Simulation summary

At the r2SCAN+rVV10 level, a surface Al atom (bonded to 3 O, and to N of the adsorbate; 0.3 Å above the adsorbate-free surface's top heavy atom) beside intact adsorbed NH3 on pristine (0001) facet of α-phase Al2O3 (coverage 0.73 × 10¹⁴ cm⁻²) shows a bond length Al-O of 1.72 Å and a bond length Al-N (to the adsorbate) of 1.97 Å.